r²SCAN run on monoclinic CaCo₆Hf₄Mg₃ [Pm, #6] finished: mass per unit volume = 8.544 g/cm^3, average nearest-neighbour interatomic distance = 2.556 angstrom, a-axis lattice constant = 7.272 angstrom, b lattice parameter = 4.374 angstrom, c = 7.681 angstrom, conventional unit-cell parameter β = 110.1 deg
MACE-MPA-0 (machine-learned potential) run on CoPd4Ni2Ag [P4mm] finished: C44 = 84.24 GPa, Hill-averaged Poisson ratio = 0.323, polycrystalline longitudinal sound velocity = 4.768 km/s, polycrystalline transverse sound velocity = 2.440 km/s, Debye temperature ΘD from the average sound velocity = 336.4 K
HSE06 run on monoclinic Cu₂MgSSe₃Si [Cm, #8], +0.8% (001) biaxial strain finished: distance from Cu to its farthest first-shell neighbor = 2.455 angstrom, (001) out-of-plane strain = -1.060 %
TM run on VCd12 [Im-3] finished: magnetic moment per atom = 0.2 Bohr magnetons per atom
r²SCAN run on trigonal Co₂MoTi₃ [P-3m1, #164] finished: magnetic moment per atom = 0.1 Bohr magnetons per atom
r²SCAN run on tetragonal GaMg₃Y₄ [P4/mmm, #123], +3% (001) biaxial strain finished: (001) out-of-plane strain = -3.251 %
r²SCAN run on rhombohedral Lu₆MoO₁₂ [R-3, #148], at the lattice parameters of Sc₆MoO₁₂ finished: G_VRH = 91.49 GPa, E_VRH = 246.3 GPa, C11 = 396.2 GPa, C12 = 244.6 GPa, C13 = 175.5 GPa
HSE12s run on CHf₂Tl MAX phase, uniaxial strain ε = -1.5% along [0001] finished: computed energy gap = 0.0 eV
mBEEF run on WMo4Si3 [I4/mcm] finished: 589 nm reflectivity = 51.16 %, 589 nm refractive index = 3.666, k (589 nm) = 2.873, 193 nm refractive index = 2.262, k (193 nm) = 2.169
PBEsol run on trigonal C₆Ta₃Ti₂W [P-3m1, #164] finished: electronic density of states near the Fermi level (within about 0.4 eV) = 0.324 states/eV per atom
HSE06@PBE run on tetragonal lithium cyanamide [I4/mmm, #139], +1% biaxial strain parallel to (001), zero out-of-plane strain finished: computed energy gap = 4.8 eV
rVV10 run on monoclinic C₁₄H₁₈Ag₂Cl₄N₂ [C2/m, #12], +3% (001) biaxial strain (remark: doubtful) finished: directionally averaged hole effective mass (harmonic mean) = 2.937 m_e